1. 2H-aluminium nitride, pair made of N-site O and Al-site Zr, charge +1, spin 1/2, about Cs symmetry, nucleus: N with 4 Al at 1.90 to 2.00 Å and 1 Zr at 2.69 Å, 2.69 Å from the atom with the most spin: HSE06 hybrid DFT nitrogen-14 hyperfine interaction tensor eigenvalue closest to zero 1.84 MHz, ¹⁴N principal hyperfine coupling constant (middle by magnitude) 1.89 MHz, ¹⁴N HFC tensor principal value of greatest magnitude 4.54 MHz, core-polarization correction to the ¹⁴N Fermi-contact hyperfine coupling -0.26 MHz
2. wurtzite gallium(III) nitride, Au interstitial, charge 0, spin 1/2, about C1 symmetry, nucleus: N with 4 Ga at 1.91 to 1.97 Å, 1.91 Å from the atom with the most spin: HSE06 hybrid DFT nitrogen-14 hyperfine interaction tensor eigenvalue closest to zero 27.0 MHz, ¹⁴N principal hyperfine coupling constant (middle by magnitude) 27.2 MHz, ¹⁴N HFC tensor principal value of greatest magnitude 40.1 MHz, core-polarization correction to the ¹⁴N Fermi-contact hyperfine coupling -3.81 MHz
3. h-boron nitride (P6$_{3}$/mmc, hexagonal), pair made of B-site Si and a missing N atom, at the measured lattice, charge +1, spin 1/2, about C2 symmetry, nucleus: N with 2 B at 1.44 to 1.47 Å and 1 Si at 1.71 Å, 2.83 Å from the atom with the most spin, mean of 2 alike: HSE06 hybrid DFT nitrogen-14 hyperfine interaction tensor eigenvalue closest to zero 4.19 MHz, ¹⁴N principal hyperfine coupling constant (middle by magnitude) 4.50 MHz, ¹⁴N HFC tensor principal value of greatest magnitude 8.88 MHz, core-polarization correction to the ¹⁴N Fermi-contact hyperfine coupling -1.14 MHz
4. corundum (aluminium oxide), pair made of O-site N and Al-site Zn, charge +1, spin 1/2, about C1 symmetry, nucleus: N with 1 O at 1.42 Å, 2 Al at 1.94 to 2.03 Å and 1 Zn at 2.22 Å, part of the defect and with the most spin: HSE06 hybrid DFT (remark: this charge is never the stable one) nitrogen-14 hyperfine interaction tensor eigenvalue closest to zero -8.39 MHz, ¹⁴N principal hyperfine coupling constant (middle by magnitude) -9.57 MHz, ¹⁴N HFC tensor principal value of greatest magnitude 107 MHz, core-polarization correction to the ¹⁴N Fermi-contact hyperfine coupling -38.4 MHz